H-covered GaN(0001), strained by −3.0% in its plane, reaction H* + H* → H2(g) (recombinative desorption) at two neighbouring top atoms (Ga-H and Ga-H), three out of four top-layer atoms carry H, 0.99 nm² simulation cell by transition-state theory on HSE06-D3(BJ)//r2SCAN+rVV10 (remark: r2SCAN+rVV10 missed its lab check on barriers) → base-10 logarithm of the barrier-crossing rate constant in s⁻¹ at 700 °C 0.4, base-10 logarithm of the barrier-crossing rate constant in s⁻¹ at 900 °C 2.8, base-10 logarithm of the barrier-crossing rate constant in s⁻¹ at 1100 °C 4.5
hydroxylated m-ZrO2(-111) surface (4.5 bridging OH/nm²), reaction Ru(tmm)(CO)3 → Ru(tmm)(CO)2* + CO (Ru(tmm)(CO)3 = tricarbonyl(trimethylenemethane)ruthenium) at a full inhibitor layer of butylphosphonic acid (bound by BuPO3H2 + OH* → PC4H10O3* + H2O; 4.5 per nm²), A = 1.33 nm², P = 10 Pa by transition-state theory on HSE06-D3(BJ)//r2SCAN+rVV10 (remark: not checked against measurements; a surface atom is drawn up, over an unknown barrier; from a constrained structure, not a true saddle; the final products' energy is unknown; the reference layer relaxed to a lower form; with estimated vibrations) → log10(net TOF / s⁻¹) at 150 °C, without competing reactions -94.2, log10(net TOF / s⁻¹) at 250 °C, without competing reactions -76.4, log10(net TOF / s⁻¹) at 350 °C, without competing reactions -64.2
melt-quenched amorphous InGaZnO4 (quench rate 3 K/ps), Ga atom (bonded to 4 O; 3.20 Å from the defect) at an O vacancy holding one H (charge +1; as H on metal; the missing O was bonded to 1 Ga and 3 Zn; nearest metals Ga at 1.8 Å, Zn at 1.9 Å, Zn at 2.9 Å, Zn at 3.1 Å and Ga at 3.3 Å) by r2SCAN meta-GGA (remark: not checked against measurements; a learned potential made the glass; includes a lasting rearrangement of the glass; without the cell's charged background, about 0.2 eV higher per unit of positive charge; with the core hole its sign may differ) → initial-state Ga 1s core-level binding energy shift relative to the Ga average in the defect-free film 0.10 eV, Ga 1s binding energy shift without final-state effects, relative to the same atom in the absence of the defect -0.03 eV
the aqueous cleavage of the Si-N bond of Si(NHSiH3)F2-NHSiH3 (a cluster model of silicon nitride) by HF with H3O⁺, 3 further explicit waters, etchant at 1 mol/L, its parts already together, associative path by LC-ωPBE-D3(BJ)/SMD//B3LYP-D4 (remark: this method missed its lab check) → Gibbs free energy of the reactant complex relative to the separated reactants at 25 °C 33.1 kJ mol⁻¹, Gibbs energy change from the separated reactants to the first intermediate (adduct) at 25 °C 41.4 kJ mol⁻¹, Gibbs free energy of the second intermediate (adduct) relative to the separated reactants at 25 °C -8.0 kJ mol⁻¹, Gibbs free energy change at 25 °C from the isolated reactants to the third transition state (transfer of hydrogen) 10.8 kJ mol⁻¹, ΔG(INT3, adduct) vs. separated reactants at 25 °C -5.9 kJ mol⁻¹, free energy ΔG of the fourth reaction intermediate referenced to infinitely separated reactants (adduct, 25 °C) -70.1 kJ mol⁻¹
amorphous indium gallium oxide with an atomic In:Ga ratio of 1:5, Ga atom (bonded to 5 O; to 6 O without the defect; 2.30 Å from the defect) at an O vacancy (charge 0; the missing O was bonded to 3 Ga; nearest metals Ga at 1.4 Å, Ga at 1.5 Å, Ga at 2.3 Å, Ga at 2.7 Å and Ga at 3.4 Å) by r2SCAN meta-GGA (remark: not checked against measurements; a learned potential made the glass; includes a lasting rearrangement of the glass; with the core hole its sign may differ) → initial-state Ga 1s core-level binding energy shift relative to the Ga average in the defect-free film -0.11 eV, Ga 1s binding energy shift without final-state effects, relative to the same atom in the absence of the defect 0.28 eV
Mo(C6H6)2/Mo(111) adsorption system by optB88-vdW//rev-vdW-DF2 (remark: the same calculation in rev-vdW-DF2 missed its lab check) → surface binding energy of the adsorbate, Eb (negative if bound) -1.39 eV, formation energy relative to Mo(s), CH4(g) and H2(g) 12.76 eV
bixbyite indium oxide, In vacancy (VIn), charge +1, spin 1, on the In site with 6 O at a mean 2.19 Å, about C1 symmetry, nucleus: O with 1 O at 1.31 Å and 1 In at 2.47 Å, 3.66 Å from the atom with the most spin, mean of 2 alike by HSE06 hybrid DFT (remark: a lower, rearranged state exists; the state is in doubt) → ¹⁷O Fermi contact term -24.1 MHz, ¹⁷O axial hyperfine parameter b with A∥ = a + 2b -42.0 MHz, site spin magnetisation (Voronoi-cell integration) 0.479 electrons, PAW-sphere s spin population of the atom 0.009 electrons, p-projected spin magnetization within the atom's PAW sphere 0.399 electrons
fcc Rh(111) / 6 atomic planes of Ta-terminated anti-CdI2-type Ta2N(0001) / fcc Rh(111) junction, bottom-to-top order, 4:3:4 commensurate interface supercell (surface cells per layer), max. strain 0.6%, layer-to-layer twist of close-packed rows 30°, then 30°, top and bottom electrodes aligned by r2SCAN + Landauer transport (remark: this method missed its lab check on sharp joins of pure metals; an idealized interface; it has moments that may be an artifact) → resistance–area product (RA) 1.29 fΩ m², average probability of electron reflection 74.1 %, Landauer–Büttiker conductance per unit area 0.5742 ×10¹⁵ S/m²
Ga-doped zinc-blende AlN (8.33% of cations replaced), cell and ions relaxed to zero stress, single Al44Ga4N48 SQS cell by HSE06 on r2SCAN+rVV10 geometries (remark: not checked against measurements) → valence-band-edge shift from the wurtzite phase, referenced to the anions -0.14 eV, CBM relative to wurtzite CBM (aligned at the anions) -1.01 eV
SiMe3(NHSiMe3) adsorbed on α-cristobalite SiO2(101) with 4.9 single silanols per nm², molecular adsorption, coverage 0.61 nm⁻² by r2SCAN+rVV10 (remark: this method missed its lab check) → adsorption energy, negative when adsorption is favourable -0.90 eV
amorphous indium zinc oxide with an atomic In:Zn ratio of 1:1, O atom (bonded to 3 In and 1 Zn at 2.00 to 2.35 Å), undefected host, quenched structure no. 2 by LAK on r2SCAN geometries (remark: such values missed their lab check; a learned potential made the glass) → ¹⁷O QCC (C_Q) 1.76 MHz
silicon, substitutional Co (CoSi), charge 0, spin 1/2, about C3v symmetry, nucleus: Si with 4 Si at 2.36 to 2.38 Å, 5.92 Å from the atom with the most spin, mean of 6 alike by PBEsol on HSE06 geometries (remark: not fully relaxed; another electronic state than HSE06's; may be spin-contaminated; the isotropic part lacks core polarization) → isotropic hyperfine constant a(²⁹Si) 0.54 MHz, axial spin-dipolar term b of the ²⁹Si A-tensor (A∥ = a_iso + 2b) 0.29 MHz